With HSE06 ΔSCF on r²SCAN+rVV10 geometries, we obtain for a surface Hf atom (bonded to 6 O, and to N of the adsorbate; 1.6 Å below the adsorbate-free surface's top heavy atom) beside intact adsorbed imidazole on monoclinic HfO2(-111) hydroxylated to 2.3 bridged and 2.3 terminal OH groups/nm² (coverage 0.76 per nm²) (remark: its lab check passed, but had no case like this; less sure for a transition metal in a compound) a XPS chemical shift of Hf 4f7/2 from the substrate component of 0.19 eV.